GGA-PBEsol run on ZrTaC₂ in R3̄m, rhombohedral finished: volume = 11.7 Å³/atom
a calculation of effective masses (r²SCAN on HSE06's structure, without spin-orbit coupling) run on AcCrS₃ in Pnma, orthorhombic finished: distance from the holes' edge to the other spin's = 0.00 eV